Compound	Case	Functional	Remark	Result
otherwise uncovered silicon (001) surface with 2×1 periodicity	reaction CH3* + H* → CH4(g) (recombinative desorption) at facing atoms of two dimer rows (Si-CH3 and Si-H), lateral cell area of 2.36 nm²	r2SCAN+rVV10	a bare dimer is flat rather than buckled in some state; a state with two lone dangling bonds may have a lower, spin-polarized form	zero-point correction to the reaction energy (to the separated products) 0.00 eV
gas-phase reaction PtF3 → PtF2 + F	-	ωB97M(2)//PBE0-D3(BJ)	not checked against measurements; spin-orbit coupling is treated only roughly	bond dissociation enthalpy at 298 K 223.8 kJ/mol